Simulation summary

## SiMe2Cl2 adsorbed on bare monoclinic ZrO2(-111), coverage 0.75 × 10¹⁴ cm⁻², molecular state
r2SCAN+rVV10 results
remark: not checked against measurements; at best metastable, as a reacted form is lower in r2SCAN+rVV10
adsorption energy (negative if bound): -0.87 eV

## a single Nb adatom on monolayer MoTe2
transition-state theory on HSE06//r2SCAN+rVV10 with r2SCAN+rVV10's prefactor results
remark: the same calculation in r2SCAN+rVV10 missed its lab check on barriers; the adatom is metastable, as it's lower once it enters or rearranges the surface
rate per path of hopping in the easiest direction (25 °C): 15000 s⁻¹
rate per path of hopping in the easiest direction (100 °C): 820000 s⁻¹
rate per path of hopping in the easiest direction (250 °C): 8e+07 s⁻¹
rate per path of hopping in the easiest direction (400 °C): 1e+09 s⁻¹

## O vacancy near the interface of monoclinic ZrO2 with its (001) face on amorphous SiO2, distance to interface 2 = 3.5 Å, in a-SiO2, Si coordination number 2
HISS results
remark: one site in one model; a metastable level in HSE06; a nearby site is lower; a lower state of another sort isn't counted; includes a wider rearrangement of the stack; the same calculation in HSE06 missed its lab check
transition level above valence band of monoclinic ZrO2 (+2/+1): 3.69 eV

## wurtzite GaN (space group No. 186), beryllium substituting for gallium paired with fluorine substituting for nitrogen, energetically preferred configuration in each charge state
HSE results
remark: a charge isn't stable at this strain; not checked against measurements
change in formation energy at +2% biaxial strain in the (001) plane (charge -1, Fermi level at the valence band top): -78 meV